According to DFT-HSE06, the (010) face of monoclinic La₂Zr₂O₇ (space group C2/m) (La-terminated, with 2 O beneath, from the bulk band edges) has an electron affinity of 0.51 eV.

At the DFT-HSE06 level, the (10-1) face of monoclinic NH₄V(NH₃)O(PO₄) (space group P2₁) (HO-terminated, with N beneath, from the bulk band edges) shows an electron affinity of 2.38 eV.

At the DFT-r2SCAN level, the (1-11) face of triclinic CuScW₂O₈ (space group P-1) (O-terminated, with O and O beneath, from the bulk band edges) shows an electron affinity of 4.76 eV.

At the DFT-HSE06 level, the (100) surface of Tl2HgSnSe4 (space group I-42m) (ending in 2 Se over Tl2HgSn, from the bulk band edges) shows an electron affinity of 4.34 eV.